Formula	Space group	experiment	Method	Remark	Result
Li3ScO2(N3)2	C2/m	-	r²SCAN	-	magnetization M 0.00 Bohr magnetons per atom
orthorhombic CaCl$_2$	No. 58	band gap 10.5 eV (single crystal, XPS and quantum yield)	HSE	-	calculated VBM–CBM gap 7.03 eV
tetragonal BaSrIr$_2$Sn$_2$	No. 129	-	r²SCAN	-	E$_{form}$ -0.53 eV atom⁻¹
hexagonal K$_5$CuSb$_2$	No. 194	-	r²SCAN	-	volume per atom 38.8 Å³ per atom
orthorhombic RbFeF$_3$	No. 65	-	r2SCAN linear response	-	mean-field Néel temperature T_N from linear-response theory 242 K
hexagonal Ba$_3$Dy$_4$O$_9$	No. 190	-	HSE	4f levels left out	calculated minimum direct energy gap 4.49 eV
DyCo2B2	I4/mmm, No. 139	-	GGA-PBE	-	K$_0$ 146 GPa
orthorhombic Cs$_3$LaBi$_2$	No. 72	-	r2SCAN+rVV10	-	ρ 4.89 g/cc; decomposition energy ΔE$_d$ (compound minus competing phases) 63 meV atom⁻¹; cohesive energy E$_c$ 2.67 eV atom⁻¹